Calculated properties

* a-InGaZnO4 obtained at a quenching rate of 3 K ps⁻¹, O atom (bonded to 1 In, 1 Ga and 1 Zn; 3.04 Å from the defect) at an O vacancy (charge 0; the missing O was bonded to 1 In, 1 Ga and 2 Zn; nearest metals Ga at 1.6 Å, Zn at 1.9 Å, Zn at 2.5 Å, In at 2.5 Å and Ga at 3.5 Å): r2SCAN meta-GGA (remark: such values missed their lab check; a learned potential made the glass) quadrupole coupling C_Q of ¹⁷O 5.68 MHz, field-gradient asymmetry η 0.34